Relaxed structures from a DFT study of Be on Al's site at the Al core of the 90° Shockley partial in AlAs (F-43m)

They can include metastable forms and reference structures, such as a clean host or a free molecule. Learned potentials proposed many of the starting structures, and made any amorphous part.

The defect in the dipole's cell (Al287As288Be, charge -1), relaxed in r2SCAN:
576
Lattice="19.6482 -19.728 0.0167 22.0094 19.728 -0.0284 0 0 16.0645" pbc="T T T"
Al 22.74 -16.028 0.012
As 15.68 -13.553 0.01
Al 18.009 -12.729 0.01
As 10.991 -10.256 0.023
As 17.977 -10.267 0.007
Al 20.301 -9.449 0.005
As 20.338 -6.986 0.005
As 27.228 -7.005 0.002
Al 22.656 -6.162 0.002
Al 29.537 -6.222 0.023
Al 8.625 -6.061 0.018
As 29.604 -3.751 0.018
As 36.278 -3.798 -0.007
As 22.789 -3.697 0
As 8.653 -3.616 0.013
Al 3.83 -2.867 0.009
Al 18.189 -2.871 0
Al 1.108 0.415 0.014
Al 7.996 0.372 0.031
As 35.475 2.835 0.01
As 21.196 2.875 -0.005
Al 23.523 3.716 -0.007
Al 37.802 3.714 -0.014
Al 16.683 3.752 -0.001
As 30.654 6.123 0.039
As 16.755 6.196 0.007
As 23.638 6.175 0
Al 19.049 7 0.001
Al 25.967 6.996 0.006
Al 32.991 6.987 0.005
As 12.155 9.416 -0.01
As 19.069 9.453 0.007
As 26.007 9.459 0.001
Al 14.456 10.211 0.029
Al 21.369 10.284 -0.003
Al 28.335 10.298 0.012
As 21.326 12.744 -0.007
As 28.316 12.76 -0.005
Al 16.72 13.48 -0.002
Al 23.636 13.57 -0.011
As 23.52 16.029 -0.024
Al 18.887 16.829 -0.022
As 3.44 -0.419 0.072
Al 30.636 3.642 0.1
As 14.43 12.66 0.074
Al 31.92 -3.022 0.231
Al 13.96 0.607 0.247
As 32.476 -0.612 0.744
Al 11.619 0.563 1.324
As 12.194 -3.532 1.758
As 34.778 -0.617 1.751
Al 12.189 -5.995 1.943
As 28.851 -0.474 1.943
Al 24.369 0.429 1.935
As 10.967 2.908 1.916
As 16.978 -16.841 2.013
Al 19.296 -16.014 2.017
As 19.175 -13.556 2.016
As 26.067 -13.534 1.989
Al 14.48 -12.749 2.02
Al 21.489 -12.738 2.013
As 14.474 -10.27 2.012
As 21.451 -10.277 2.011
As 28.337 -10.282 1.997
Al 23.759 -9.452 2.011
Al 30.651 -9.532 2.01
Al 9.833 -9.376 2.034
Al 16.811 -9.439 2.017
As 30.642 -7.094 2.016
As 16.851 -6.972 2.019
As 23.788 -6.993 2.009
As 9.849 -6.893 2.017
Al 19.187 -6.158 2.014
Al 26.096 -6.189 2.007
As 5.056 -3.663 2.02
As 19.324 -3.695 2.016
As 26.195 -3.724 2.001
Al 35.15 -3.049 2.018
Al 21.661 -2.861 2.003
Al 28.5 -2.935 2.017
Al 7.409 -2.804 2.012
Al 14.628 -2.833 1.973
As 22.021 -0.41 1.986
Al 4.665 0.416 2.049
Al 17.527 0.399 2.028
Al 39.324 0.434 1.969
As 4.232 2.864 1.998
As 17.766 2.863 2.006
As 24.696 2.879 1.992
Al 34.2 3.595 2.021
Al 6.501 3.741 1.956
Al 20.065 3.701 2.008
Al 27.06 3.687 2.002
Al 13.228 3.777 1.968
As 34.15 6.09 2.003
As 13.294 6.219 2.005
As 20.179 6.162 2.009
As 27.144 6.155 2.009
Al 8.716 7.001 1.956
Al 15.6 6.979 2.014
Al 22.486 7.001 2.008
Al 29.489 6.974 2.05
As 15.612 9.426 2.032
As 22.525 9.463 2.007
As 29.52 9.457 2.021
Al 17.907 10.249 2.015
Al 24.843 10.296 2.007
As 17.868 12.705 2.017
As 24.816 12.759 2
Al 20.159 13.547 2.002
Al 27.142 13.603 1.999
As 20.041 16.007 1.987
Al 22.332 16.849 1.982
As 21.99 19.304 1.985
Al 32.933 -6.313 2.124
As 15.26 -0.438 2.056
As 7.038 -0.352 2.167
As 31.766 2.786 2.155
As 32.891 -3.874 2.266
Al 31.08 0.415 2.477
As 11.793 -0.393 3.663
Al 11.223 -2.777 3.879
As 38.116 -0.423 3.919
Al 27.702 0.418 3.899
Al 35.74 0.42 3.888
Al 9.869 3.769 3.941
As 20.446 -16.852 4.023
Al 22.752 -16.028 4.024
As 15.678 -13.561 4.022
As 22.632 -13.57 4.021
Al 18.008 -12.736 4.022
Al 24.932 -12.75 4.013
As 10.993 -10.267 4.033
As 17.979 -10.275 4.019
As 24.885 -10.295 4.016
Al 20.302 -9.454 4.019
Al 27.188 -9.501 4.009
Al 13.316 -9.381 4.011
As 27.184 -7.058 4.015
As 20.341 -6.993 4.016
As 13.331 -6.895 3.982
Al 29.499 -6.344 4.024
Al 22.656 -6.164 4.014
Al 15.689 -6.113 4.025
Al 8.695 -5.996 4.026
As 29.491 -3.922 4.009
As 36.285 -3.774 4.049
As 22.784 -3.703 4.009
As 15.786 -3.648 4.021
As 8.723 -3.487 4.031
Al 3.812 -2.873 4.015
Al 18.167 -2.853 4.017
Al 25.1 -2.88 4.005
As 3.451 -0.421 4.012
As 25.402 -0.422 3.976
Al 1.133 0.421 3.996
Al 14.083 0.383 4.027
Al 20.912 0.42 4.026
As 28.214 2.842 4.033
As 14.324 2.858 3.963
As 21.21 2.874 4.011
As 35.453 2.862 4.009
As 7.566 3.005 3.996
Al 16.618 3.681 4.005
Al 23.536 3.712 4.004
Al 37.798 3.706 3.987
As 16.722 6.143 4.02
As 9.858 6.22 3.959
As 23.651 6.176 4.011
Al 12.154 7.005 4.006
Al 19.023 6.969 4.015
Al 25.979 7.007 4.014
Al 32.993 6.973 4.018
As 12.149 9.446 4.017
As 19.055 9.428 4.019
As 26.026 9.477 4.012
Al 14.462 10.201 4.047
Al 21.356 10.269 4.015
Al 28.358 10.33 4.02
As 21.318 12.73 4.009
As 28.366 12.813 4.006
Al 16.722 13.495 4.033
Al 23.627 13.561 4.004
As 23.508 16.019 3.991
Al 18.883 16.85 3.986
As 18.573 -0.411 4.076
Al 30.623 3.635 4.15
As 30.65 6.116 4.082
As 14.448 12.639 4.091
Al 31.702 -3.047 4.269
Al 8.048 0.6 4.262
As 31.189 -0.626 4.803
Al 10.371 0.589 5.375
As 28.876 -0.62 5.78
As 34.807 -0.481 5.928
Al 39.306 0.422 5.937
As 10.978 2.928 5.933
As 16.959 -16.85 6.025
Al 19.284 -16.025 6.03
As 19.166 -13.564 6.033
As 26.064 -13.53 6.037
Al 14.515 -12.712 6.03
Al 21.483 -12.746 6.031
As 21.443 -10.285 6.029
As 28.338 -10.283 6.018
As 14.49 -10.244 6.016
Al 23.751 -9.462 6.022
Al 30.647 -9.511 6.044
Al 9.834 -9.392 6.041
Al 16.826 -9.433 6.026
As 16.866 -6.973 6.019
As 23.772 -7.006 6.025
As 9.844 -6.904 6.037
Al 19.199 -6.158 6.024
Al 26.082 -6.218 6.025
Al 12.195 -6.051 6.018
As 26.155 -3.764 6.023
As 5.014 -3.699 6.023
As 19.332 -3.7 6.016
As 12.246 -3.567 6.01
Al 28.464 -3.041 6.006
Al 21.669 -2.866 6.019
Al 35.126 -2.947 6.038
Al 7.335 -2.813 6.019
As 22.037 -0.418 6.026
Al 24.352 0.44 6.003
As 4.219 2.871 6.025
As 17.744 2.862 6.018
As 24.68 2.889 6.019
Al 6.495 3.746 6.029
Al 13.265 3.716 5.979
Al 20.057 3.691 6.015
Al 27.032 3.709 6.019
As 13.29 6.172 6.001
As 20.173 6.155 6.022
As 27.135 6.171 6.029
As 34.198 6.167 6.026
Al 8.718 6.996 5.979
Al 15.591 6.964 6.03
Al 22.484 6.99 6.018
As 22.52 9.452 6.021
As 29.514 9.469 6.036
Al 17.907 10.234 6.028
Al 24.838 10.28 6.019
As 17.878 12.687 6.028
As 24.804 12.741 6.012
Al 20.161 13.552 6.015
Al 27.128 13.575 6.008
As 20.043 16.017 5.997
Al 22.336 16.857 5.997
As 22.008 19.316 5.972
As 30.64 -7.069 6.053
Al 32.942 -6.304 6.11
Al 14.657 -2.798 6.057
As 6.754 -0.414 6.103
Al 4.483 0.408 6.061
Al 17.369 0.413 6.07
Al 34.277 3.704 6.052
Al 29.477 6.993 6.065
As 15.609 9.415 6.052
As 32.909 -3.862 6.197
As 14.987 -0.349 6.181
As 31.945 2.837 6.174
Al 32.594 0.457 6.488
As 10.226 -0.407 7.68
Al 10.844 -2.787 7.937
Al 27.94 0.422 7.916
Al 35.964 0.4 7.888
Al 9.886 3.756 7.949
As 20.435 -16.855 8.041
Al 22.739 -16.027 8.045
As 15.68 -13.552 8.043
As 22.634 -13.564 8.04
Al 18.009 -12.73 8.043
Al 24.926 -12.707 8.032
As 17.977 -10.267 8.04
As 24.897 -10.255 8.033
Al 27.209 -9.464 8.026
Al 13.327 -9.417 8.033
Al 20.301 -9.448 8.038
As 20.338 -6.985 8.038
As 27.228 -7.006 8.035
As 13.366 -6.948 8.009
Al 22.656 -6.162 8.035
Al 8.619 -6.119 8.05
Al 15.716 -6.143 8.032
As 36.28 -3.798 8.025
As 8.521 -3.666 8.049
As 15.847 -3.688 8.027
As 22.787 -3.696 8.032
Al 3.824 -2.864 8.042
Al 18.204 -2.87 8.032
Al 25.11 -2.866 8.024
As 18.58 -0.427 8.025
As 25.559 -0.418 7.953
As 38.266 -0.434 7.975
Al 1.107 0.416 8.046
Al 20.896 0.422 8.013
As 35.475 2.835 8.042
As 7.63 2.872 8.011
As 21.197 2.875 8.027
As 28.244 2.862 8.005
As 14.403 3.009 8.015
Al 23.523 3.715 8.026
Al 37.802 3.714 8.018
Al 16.685 3.752 8.03
As 9.854 6.203 7.983
As 16.754 6.196 8.039
As 23.637 6.174 8.032
Al 12.16 6.973 8.011
Al 19.049 7 8.033
Al 25.966 6.993 8.038
Al 32.992 6.982 8.037
As 12.154 9.416 8.022
As 19.068 9.453 8.039
As 26.003 9.455 8.033
Al 21.368 10.283 8.029
Al 28.331 10.286 8.045
As 21.326 12.744 8.025
As 28.303 12.749 8.027
Al 16.72 13.48 8.03
Al 23.636 13.569 8.021
As 23.517 16.028 8.008
Al 18.888 16.829 8.01
As 10.991 -10.26 8.055
Al 29.537 -6.222 8.055
As 29.603 -3.751 8.051
As 3.442 -0.417 8.104
Al 7.935 0.394 8.073
Al 30.636 3.64 8.132
As 30.654 6.121 8.072
Al 14.456 10.211 8.061
As 14.43 12.66 8.107
Al 31.92 -3.022 8.263
Al 13.974 0.607 8.282
As 32.476 -0.612 8.776
Al 11.65 0.594 9.402
As 34.778 -0.617 9.783
As 12.255 -3.569 9.904
As 16.978 -16.841 10.046
As 19.175 -13.556 10.048
As 26.067 -13.532 10.024
Al 21.489 -12.738 10.047
As 21.451 -10.277 10.043
As 28.337 -10.284 10.03
Al 23.759 -9.452 10.044
Al 30.651 -9.532 10.042
As 30.642 -7.094 10.048
As 23.787 -6.993 10.041
Al 19.189 -6.157 10.048
Al 26.096 -6.189 10.039
Al 12.197 -6.05 9.99
As 26.194 -3.724 10.033
Al 21.662 -2.861 10.038
Al 28.5 -2.935 10.049
Al 14.696 -2.82 10.023
As 28.85 -0.474 9.976
As 22.021 -0.41 10.019
Al 24.37 0.428 9.967
Al 39.324 0.434 10.002
As 4.23 2.865 10.032
As 10.97 2.926 9.952
As 17.767 2.867 10.039
As 24.696 2.879 10.024
Al 6.497 3.745 9.999
Al 20.067 3.703 10.04
Al 27.06 3.686 10.035
Al 13.235 3.786 10.004
As 34.151 6.089 10.037
As 13.296 6.225 10.037
As 20.179 6.163 10.042
As 27.143 6.154 10.042
Al 8.717 6.999 9.992
Al 15.602 6.981 10.047
Al 22.487 7.001 10.041
As 22.524 9.463 10.04
Al 17.907 10.25 10.048
Al 24.842 10.294 10.041
As 17.869 12.706 10.049
As 24.814 12.757 10.033
Al 20.16 13.547 10.035
Al 27.139 13.598 10.04
As 20.042 16.007 10.02
Al 22.333 16.85 10.017
As 21.991 19.305 10.018
Al 19.296 -16.014 10.051
Al 14.48 -12.75 10.054
As 14.474 -10.269 10.05
Al 9.833 -9.388 10.069
Al 16.812 -9.441 10.05
As 16.853 -6.973 10.056
As 9.845 -6.9 10.058
As 5.037 -3.668 10.059
As 19.323 -3.694 10.055
Al 35.151 -3.05 10.05
Al 7.371 -2.794 10.101
As 15.269 -0.423 10.098
Al 4.655 0.417 10.09
Al 17.541 0.404 10.065
Al 34.2 3.594 10.054
Al 29.489 6.971 10.083
As 15.612 9.428 10.065
As 29.518 9.454 10.055
Al 32.933 -6.313 10.156
As 7.033 -0.345 10.218
As 31.766 2.786 10.187
As 32.891 -3.874 10.298
Al 31.08 0.415 10.509
As 11.787 -0.391 11.715
Al 27.702 0.418 11.931
Al 35.74 0.42 11.921
Al 24.932 -12.75 12.049
As 24.885 -10.295 12.049
Al 27.188 -9.501 12.041
As 27.184 -7.059 12.047
As 13.33 -6.893 12.039
Al 22.656 -6.164 12.047
As 29.491 -3.922 12.041
As 22.784 -3.703 12.043
Al 25.1 -2.88 12.038
Al 11.225 -2.772 12.009
As 25.402 -0.422 12.009
As 38.116 -0.423 11.951
Al 1.132 0.421 12.032
As 14.324 2.859 11.998
As 21.21 2.874 12.044
As 35.453 2.862 12.042
As 7.569 2.999 12.031
Al 16.618 3.681 12.04
Al 23.536 3.712 12.036
Al 37.798 3.706 12.02
Al 9.871 3.762 11.989
As 9.859 6.215 11.994
As 23.651 6.176 12.044
Al 12.154 7.005 12.041
Al 19.023 6.969 12.048
Al 25.979 7.006 12.047
As 12.149 9.446 12.05
As 26.026 9.477 12.045
Al 21.356 10.269 12.048
As 21.318 12.73 12.042
As 28.366 12.813 12.042
Al 23.627 13.561 12.04
As 23.508 16.019 12.027
Al 18.883 16.85 12.018
As 20.446 -16.852 12.057
Al 22.752 -16.028 12.061
As 15.678 -13.561 12.056
As 22.632 -13.57 12.054
Al 18.008 -12.736 12.055
As 10.993 -10.267 12.07
As 17.979 -10.275 12.053
Al 20.302 -9.454 12.052
Al 13.315 -9.38 12.052
As 20.341 -6.993 12.05
Al 29.499 -6.345 12.056
Al 15.689 -6.112 12.061
Al 8.694 -5.995 12.076
As 36.285 -3.774 12.081
As 15.784 -3.648 12.082
As 8.723 -3.487 12.076
Al 3.812 -2.874 12.065
Al 18.166 -2.853 12.06
As 3.45 -0.422 12.052
As 18.576 -0.411 12.113
Al 14.081 0.382 12.074
Al 20.914 0.419 12.06
As 28.214 2.842 12.065
As 16.722 6.143 12.053
As 30.65 6.116 12.115
Al 32.993 6.974 12.052
As 19.055 9.428 12.051
Al 14.463 10.201 12.08
Al 28.358 10.33 12.055
As 14.447 12.639 12.123
Al 16.721 13.495 12.065
Al 30.623 3.635 12.183
Al 31.702 -3.047 12.301
Al 8.065 0.597 12.322
As 31.189 -0.626 12.835
Al 10.375 0.558 13.475
As 28.876 -0.62 13.812
Al 28.464 -3.041 14.038
As 34.807 -0.481 13.96
Al 24.352 0.44 14.037
Al 39.305 0.422 13.969
As 10.981 2.916 13.975
Al 13.263 3.715 14.016
Al 20.055 3.69 14.048
As 13.29 6.172 14.034
Al 8.719 6.996 14.013
As 24.806 12.742 14.045
Al 20.161 13.552 14.048
Al 27.13 13.58 14.048
As 20.041 16.017 14.03
Al 22.335 16.856 14.032
As 22.006 19.316 14.006
As 16.959 -16.851 14.057
Al 19.284 -16.025 14.063
As 19.166 -13.565 14.065
As 26.066 -13.534 14.07
Al 14.514 -12.711 14.064
Al 21.483 -12.746 14.064
As 21.443 -10.285 14.062
As 28.338 -10.283 14.05
As 14.49 -10.244 14.053
Al 23.75 -9.462 14.054
Al 30.647 -9.511 14.076
Al 9.833 -9.379 14.077
Al 16.825 -9.431 14.06
As 30.64 -7.069 14.086
As 16.864 -6.972 14.055
As 23.773 -7.006 14.057
As 9.847 -6.896 14.078
Al 32.942 -6.305 14.143
Al 19.196 -6.158 14.057
Al 26.082 -6.218 14.057
Al 12.184 -5.993 14.065
As 26.156 -3.764 14.054
As 5.032 -3.695 14.061
As 19.332 -3.7 14.054
Al 21.668 -2.866 14.054
Al 35.126 -2.947 14.07
Al 7.37 -2.818 14.105
Al 14.59 -2.808 14.107
As 6.757 -0.419 14.147
As 22.037 -0.418 14.06
Al 4.492 0.406 14.1
Al 17.362 0.41 14.105
As 4.223 2.87 14.058
As 17.743 2.86 14.052
As 24.68 2.889 14.052
Al 6.501 3.74 14.067
Al 27.032 3.71 14.051
Al 34.276 3.705 14.084
As 20.173 6.155 14.055
As 27.135 6.172 14.061
As 34.198 6.167 14.059
Al 15.591 6.964 14.063
Al 22.484 6.99 14.051
Al 29.477 6.996 14.098
As 15.609 9.415 14.085
As 22.521 9.453 14.053
As 29.515 9.472 14.069
Al 17.907 10.234 14.06
Al 24.839 10.282 14.053
As 17.878 12.687 14.061
As 32.908 -3.862 14.229
As 12.175 -3.522 14.158
As 14.984 -0.359 14.219
As 31.945 2.837 14.207
Al 32.594 0.457 14.52
As 10.237 -0.541 15.71
Al 27.94 0.423 15.949
Al 35.963 0.4 15.921
As 13.358 -6.938 16.041
Be 10.821 -2.787 15.953
As 25.559 -0.418 15.985
As 38.265 -0.434 16.007
Al 20.892 0.421 16.046
As 7.638 2.858 16.042
As 28.245 2.863 16.038
As 14.404 3.007 16.048
Al 9.886 3.755 15.985
As 9.856 6.203 16.015
Al 12.161 6.973 16.044
As 20.436 -16.855 16.073
As 22.634 -13.564 16.072
Al 24.927 -12.707 16.063
As 24.897 -10.255 16.064
Al 27.209 -9.463 16.058
Al 13.323 -9.404 16.065
Al 15.705 -6.136 16.064
As 15.833 -3.683 16.059
Al 25.111 -2.866 16.056
As 18.578 -0.428 16.057
